chalcopyrite-type ZnSiP₂, uniaxially strained by -3% along [110] by AM05 => energy relative to the unstrained cell 7.993 meV/atom, uniaxial stress, positive in tension -4.522 GPa
Ga₅P₂As₂Sb (No. 160), +1% (101̄0) biaxial strain, out-of-plane dimension fixed by GFN1-xTB (tight binding) => energy relative to the unstrained cell 2.044 meV/atom, mean in-plane stress, positive in tension 1.342 GPa